At the r2SCAN+rVV10 level, ZnVSrF₆ (112̄0) (space group P312) (5.4 Å thin film) shows an ionisation energy of 3.83 eV.
According to HSE06+D3, a nanosheet of As₂SSe₂ (space group R3̄m) (thickness of 3 layers) has an ionisation energy of 5.44 eV.
According to N12-SX, a (10-10) film of CaAuSb (about 8 Å thick) (remark: doubtful: this k-mesh is coarse for a metal) has an ionisation energy of 4.31 eV.
According to HSE06 hybrid DFT, the (110) surface of K3NbO2S2 (space group Fmm2) (13.7 Å film) has an ionisation energy of 5.88 eV.
According to DFT-LDA, antifluorite magnesium germanide (110) (space group Fm3̄m) (11.2 Å thin film) has an ionisation energy of 4.09 eV.
According to HSE06 hybrid DFT, the (010) surface of LiLa2O3H (space group Immm) (5.6 Å film) has an ionisation energy of 4.11 eV.
At the DFT (PBEsol) level, Ge₃Si (010) (space group P2₁/m) (11.8-Å-thick slab passivated with hydrogen) shows an ionisation energy of 4.36 eV.
According to rMS-RPBEl, the (100) surface of ScTaO4 (space group Pmn21) (7.8 Å film) has an ionisation energy of 7.28 eV.
According to r2SCAN meta-GGA, GaRb₄I₅ (100) (space group I4) (11.2 Å thin film) has an ionisation energy of 5.15 eV.
At the DFT (PBEsol) level, the (100) surface of K2CdCl4 (space group C2/m) (22.9 Å film) shows an ionisation energy of 6.04 eV.
According to revTPSS, a nanosheet of InSbSSe₂ (space group P3m1) (thickness of 2 layers) (remark: doubtful) has an ionisation energy of 4.81 eV.
At the HSE06 hybrid DFT level, YGeS (101) (space group P4/nmm) (6.9 Å thin film) shows an ionisation energy of 5.33 eV.
According to HSE06 hybrid DFT, the (100) surface of Rb2HgGeSe4 (space group I-4) (7.7 Å film) has an ionisation energy of 5.65 eV.
According to r2SCAN meta-GGA, the (10-10) surface of Ag2Cr2TiSe6 (space group P-31m) (16.3 Å film) has an ionisation energy of 5.12 eV.
At the rev-vdW-DF2 level, a nanosheet of Zr₃S₂Se₄ shows an ionisation energy of 6.03 eV.
At the DFT (PBEsol) level, Ag₂SrTe₂ (110) (space group C2/c) (9.7 Å thin film) shows an ionisation energy of 4.45 eV.
At the r2SCAN meta-GGA level, a (112̄0) thin film of NaKGe₂As₂ (roughly 8 Å in thickness, outermost Na sites occupied by Li) (remark: doubtful: the cells may differ in a second way, such as a distortion that only some of them made, so their differences needn't come from the stated change) shows an ionisation energy of 3.13 eV.
At the HISS level, Al₂SiTe (110) (space group I4̄2d) (18.9 Å thin film) shows an ionisation energy of 5.57 eV.
According to HSEsol, Al₂In₃N₄As (112̄0) (space group R3m) (7.0 Å thin film) has an ionisation energy of 5.29 eV.
According to r2SCAN+D3(BJ)-ATM, Be₂RaP₂ (100) (space group I4/mmm) (5.6 Å thin film) has an ionisation energy of 3.88 eV.
According to r2SCAN meta-GGA, BiSn₂SbTe₅ (010) (space group Cm) (6.2 Å thin film) has an ionisation energy of 4.64 eV.
At the DFT-LDA level, Hg₂MgTe₃ (100) (space group Cmc2₁) (6.9 Å thin film) shows an ionisation energy of 5.76 eV.
At the HSE06 hybrid DFT level, the (010) surface of InGaSb2 (space group Pmc21) (7.7 Å film) shows an ionisation energy of 4.84 eV.
According to optB88-vdW, Hf₂MgO₅ (001) (space group Cmcm) (15.5 Å thin film) has an ionisation energy of 5.51 eV.